First-principles data

BaFe₂S₄ (barium iron sulfide) (I4/m) was studied in DFT (PBE), where its electronic DOS in a window of about ±0.2 eV centered on the Fermi energy equals 0.625 states/eV per atom.
The (110) surface plane of Al₂Ga₂PN₃ (Fmm2) (film 11.9 angstroms in thickness) was studied in DFT (PBE), where its E_surf equals 1.74 J/m².
Within DFT (PBE), the (010) surface plane of ordered W₀.₂Mo₀.₈ (Fmmm) (film 6.7 angstroms in thickness) is found to have an electronic DOS in a window of about ±0.2 eV centered on the Fermi energy of 0.940 states/eV per atom.
The (11-20) surface plane of Li₂TaNbO₆ (lithium tantalum niobium oxide) (R-3) (film 10.3 angstroms in thickness) was studied in r2SCAN meta-GGA, where its E_surf equals 1.15 J/m².
Within PBE+rVV10L, In substituting for Mo (next to 4 S and 2 Se) in a sheet of Mo2SeS3 (25% In) is found to have a work function φ of 5.45 eV.
A sheet of ordered In₀.₅Ga₀.₅Se (R3m) (layer count 2) was studied in PBE+D3(BJ), where its cleavage energy E_cl equals 0.32 J/m².
A sheet of In3AlGa2Se4Te2 was studied in PBE0@PBE (remark: doubtful), where its E_vac − E_VBM equals 6.17 eV.
Within r2SCAN meta-GGA, a gallium-for-silicon substitution in CdNa₂SiO₄ (C222₁) (site fraction 1/4) is found to have a total magnetization of the cell of 1 Bohr magnetons and a maximum spin magnetic moment on a single atom of 0.157 Bohr magnetons.
Na₂TaNbO₆ (sodium tantalum niobium oxide) (R3) was studied in r2SCAN meta-GGA, where its conduction-band effective mass equals 0.76 m_0.
Within DFT (PBEsol), a neutral K vacancy in KBi2 (Fd-3m) (24-atom cell, Bi-rich) (remark: doubtful: the k-mesh, or the interpolation on it, may be too coarse) is found to have an E_form of 0.68 eV.
Within DFT (PBEsol), the (001) surface plane of B27 TiSi (film 7.4 angstroms in thickness) is found to have an E_surf of 2.70 J/m².
umangite (Cu₃Se₂) was studied in r2SCAN+D3(BJ), where its electronic DOS in a window of about ±0.2 eV centered on the Fermi energy equals 0.818 states/eV per atom.